Calculated properties

[PBEsol] Hf2ZrIr6Pt3 in No. 12: calculated Eg = 0.00 eV
[PBEsol] Ba10LaEu in No. 139 (remark: without LO-TO splitting): highest optical phonon frequency at Γ = 81 cm^-1
[MACE-MPA-0 (machine-learned potential)] YAgSe2 in P2/m: mean atomic volume = 27.1 Å3/atom
[PBEsol] Ru3Zn in P-6m2: compression modulus = 263 GPa
[HSE06] Tl2SiSe3 in No. 2, (001) biaxial strain, ε∥ = -2.4%, ε⊥ = 0: calculated smallest direct gap = 2.433 eV, strain energy per atom = 2.938 meV/atom, half-trace of the in-plane stress tensor (compression negative) = -0.701 GPa
[DSH] PbCu2SiSe2Te2 in No. 5: calculated smallest direct gap = 1.770 eV
[MACE-MPA-0 (machine-learned potential)] AlTiSiN in No. 186 (remark: doubtful: it relaxed to a cell whose proportions differ from the given one's by over 8%): GH = 33.36 GPa, VRH-averaged elastic modulus E = 93.28 GPa, C11 = 240.1 GPa, C12 = 133.9 GPa, C13 = 91.39 GPa, C33 = 261.8 GPa
[HSE06] Zr3TaSi4 in No. 6: E_form = -0.89 eV atom⁻¹